{"formula": "lanthanum copper phosphide (LaCu2P2)", "case": "(10-11) slab, around 12 Å in thickness, indices relative to the ordered structure's axes", "xc": "r²SCAN", "work function Φ [eV]": 4.07}
{"formula": "trigonal intermetallic Hf3IrAu2Al3", "sg": "P31m, no. 157", "case": "neutral Au vacancy defect (Vac_Au), 27 atoms/cell", "xc": "GGA-PBEsol", "average DOS within approximately ±0.4 eV of the Fermi level [states/eV per atom]": 0.573}
{"formula": "tetragonal intermetallic W8Mo", "sg": "I4/mmm, no. 139", "case": "neutral interstitial N atom (N_i), 27 atoms/cell", "xc": "rev-vdW-DF2", "average DOS within approximately ±0.4 eV of the Fermi level [states/eV per atom]": 0.567}
{"formula": "rhombohedral cobalt manganese oxide (CoMnO3)", "sg": "R-3, no. 148", "case": "vanadium substituting for Mn, sublattice concentration 1/8", "xc": "r²SCAN", "remark": "doubtful", "computed ε(lowest unoccupied) − ε(highest occupied) [eV]": 0.000}
{"formula": "triclinic silver aluminum gallium telluride (Ag4Al3GaTe8)", "sg": "P1, no. 1", "xc": "GGA-PBEsol", "mean atomic volume [A^3/atom]": 28.9}
{"formula": "tetragonal cesium calcium iodide (Cs2CaI4)", "sg": "I4/mmm, no. 139", "xc": "LAK", "remark": "doubtful: it includes the strain energy of another functional's geometry", "ΔHf [eV/atom]": -1.94}
{"formula": "cubic B3Ba4N6Na", "sg": "Im-3m, no. 229", "case": "C substituting for N (C_N), sublattice concentration 1/12", "xc": "r²SCAN", "lattice parameter a [Å]": 7.938, "average nearest-neighbor distance at the doped site [Å]": 1.446, "relative change in volume per atom [%]": 0.953}
{"formula": "BaAu4As2", "sg": "C2/m", "case": "(100) surface, 4.0 Å film", "xc": "HISS", "average DOS within approximately ±0.2 eV of the Fermi level [states/eV per atom]": 0.288}
{"formula": "rhombohedral yttrium gallium selenide (YGaSe2)", "sg": "R-3m, no. 166", "case": "(11-20) facet, slab thickness = 6.0 Å", "xc": "HSE", "conduction band minimum below the vacuum level [eV]": 3.31}
{"formula": "tetragonal intermetallic Nb2Cr", "sg": "I4/mmm, no. 139", "case": "neutral antisite Nb on the Cr sublattice (Nb_Cr), Cr-rich limit, 27-atom supercell", "xc": "r2SCAN+rVV10", "formation energy E_f [eV]": -0.18}
{"formula": "rhombohedral intermetallic Ca2Pt3Cu", "sg": "R-3m, no. 166", "xc": "r2SCAN+SOC", "computed band gap Eg [eV]": 0.00}
{"formula": "monoclinic As2NRu2Sr2", "sg": "C2/m, no. 12", "xc": "GGA-PBEsol", "average DOS within approximately ±0.4 eV of the Fermi level [states/eV per atom]": 0.489}
{"formula": "HfPdSi", "sg": "Pnma", "xc": "HSE12", "computed band gap Eg [eV]": 0.00}
{"formula": "trigonal scandium gallium oxide (Sc9Ga3O2)", "sg": "P-3m1, no. 164", "case": "neutral Sc vacancy defect (Vac_Sc) (13-fold site), 28-atom host supercell, chemical potentials taken from the elemental phases", "xc": "GGA-PBEsol", "formation energy E_f [eV]": 1.32}
{"formula": "WC-type SeZr", "xc": "LDA", "average DOS within approximately ±0.4 eV of the Fermi level [states/eV per atom]": 0.231}
{"formula": "tetragonal intermetallic TiTa5Pt2", "sg": "P-4m2, no. 115", "case": "neutral interstitial H atom (H_i), 32 atoms/cell", "xc": "r²SCAN", "average DOS within approximately ±0.4 eV of the Fermi level [states/eV per atom]": 0.781}
{"formula": "trigonal CN2Nb2Zr", "sg": "P-3m1, no. 164", "case": "Ta substituting for Zr (Ta_Zr), sublattice concentration 1/4", "xc": "optB86b-vdW", "remark": "doubtful: it includes the strain energy of another functional's geometry", "substitution energy [eV]": 1.88}
{"formula": "barium aluminum sulfide (BaAl2S4)", "case": "(100) slab, around 8 Å in thickness, indices relative to the ordered structure's axes", "xc": "vdW-DF-cx", "conduction band minimum below the vacuum level [eV]": 2.88}
{"formula": "hexagonal tantalum indium boride (Ta3InB2)", "sg": "P63/mmc, no. 194", "case": "Hf substituting for Ta (Hf_Ta) (3-fold site), sublattice concentration 1/18", "xc": "r²SCAN", "average DOS within approximately ±0.4 eV of the Fermi level [states/eV per atom]": 0.273}
{"formula": "rhombohedral intermetallic RhPt3Al4", "sg": "R3, no. 146", "xc": "HSE", "average DOS within approximately ±0.4 eV of the Fermi level [states/eV per atom]": 0.363}
{"formula": "orthorhombic intermetallic Ti12InSn3", "sg": "Pmmm, no. 47", "case": "neutral Ti vacancy defect (Vac_Ti) (site 4 of 5), 32 atoms/cell", "xc": "WC", "average DOS within approximately ±0.4 eV of the Fermi level [states/eV per atom]": 1.509}
{"formula": "hexagonal yttrium manganese carbide (YMnC2)", "sg": "P63/mmc, no. 194", "case": "neutral C vacancy defect (Vac_C), 32 atoms/cell", "xc": "MVS", "average DOS within approximately ±0.4 eV of the Fermi level [states/eV per atom]": 0.319, "spin polarisation of the electronic states near the Fermi level [%]": -2.18, "largest on-site spin moment [μB]": 3.412}
{"formula": "NiCl2", "sg": "P63mc", "case": "Se substituting for Cl (site 2 of 2), 1 in 16", "xc": "PBEsol+DMFT", "largest long-lived d-shell local moment in the paramagnetic state [μB]": 1.873, "maximum instantaneous local moment of a d shell [μB]": 1.910}
{"formula": "Zr4C2SO", "sg": "C2/m", "xc": "r²SCAN", "mean atomic volume [A^3/atom]": 14.1}